Computed values

At the PBE+D3(BJ) level, 3R-tungsten disulfide ((10-10)-plane biaxial strain: -2%) shows a lowest optical phonon at the zone centre (negative if imaginary) of 298.4 cm⁻¹.

According to PET-OMat-S (machine-learned potential), MoCr3O8 (molybdenum chromium oxide) [P2/m, #10] has a lowest optical phonon at the zone centre (negative if imaginary) of 92.12 cm⁻¹.

At the r2SCAN+rVV10 level, TaTe2 (tantalum ditelluride) [R-3m, #166] (uniaxially strained by +3% along [11-20]) shows a lowest optical phonon at the zone centre (negative if imaginary) of 111.6 cm⁻¹.

At the PET-OMat-S (machine-learned potential) level, Co4AgPdSn2 [R3m] shows a lowest optical phonon at the zone centre (negative if imaginary) of -54.08 cm⁻¹.

At the PET-OMat-S+D3(BJ) (machine-learned potential) level, Ga4TeSe2S [P3m1] shows a lowest optical phonon at the zone centre (negative if imaginary) of 18.51 cm⁻¹.

According to DFT-PBEsol, a sheet of Sb2Te3 has a lowest optical phonon at the zone centre (negative if imaginary) of 48.08 cm⁻¹.

At the DFT-r2SCAN level, intermetallic Al2Pb [Fm-3m, #225] shows a lowest optical phonon at the zone centre (negative if imaginary) of 140.9 cm⁻¹.

According to DFT-PBEsol, Hg2ZnSe3 (mercury zinc selenide) [I-4m2, #119] has a lowest optical phonon at the zone centre (negative if imaginary) of 19.93 cm⁻¹.

At the MACE-MPA-0+D3(BJ) (machine-learned potential) level, ScSb3Se2Te4 [R3m, #160] shows a lowest optical phonon at the zone centre (negative if imaginary) of 22.40 cm⁻¹.

According to DFT-PBEsol, InGaAl2O6 (indium gallium aluminum oxide) [R3, #146] has a lowest optical phonon at the zone centre (negative if imaginary) of 156.8 cm⁻¹.

According to DFT-PBE, Sn3TlN (tin thallium nitride) [Pm-3m, #221] has a lowest optical phonon at the zone centre (negative if imaginary) of -237.5 cm⁻¹.

At the MACE-MPA-0 (machine-learned potential) level, intermetallic TiWNi2 [P4/mmm, #123] shows a lowest optical phonon at the zone centre (negative if imaginary) of 87.29 cm⁻¹.

At the DFT-PBEsol level, CsSr2AsCl2 [P-6m2, #187] (applied [0001]–[1-100] shear of +0.75%) shows a lowest optical phonon at the zone centre (negative if imaginary) of 33.87 cm⁻¹.

According to PET-OMat-S (machine-learned potential), AgCuZrS3 (silver copper zirconium sulfide) [Cmcm, #63] has a lowest optical phonon at the zone centre (negative if imaginary) of 11.42 cm⁻¹.

At the PET-OMat-S (machine-learned potential) level, wurtzite boron nitride ((10-10)-plane biaxial strain: +1%) shows a lowest optical phonon at the zone centre (negative if imaginary) of 454.1 cm⁻¹.

At the DFT-r2SCAN level, InAlAsSb [P3m1, #156] shows a lowest optical phonon at the zone centre (negative if imaginary) of 46.41 cm⁻¹.